[AM05] Ag4SrPbO4 [C2] (remark: doubtful: the cell and its end members may not have kept one structure): energy of mixing ΔE_mix (reference states: Ag2PbO2 and Ag2SrO2, both in space group C2/c) = -1.143 meV/atom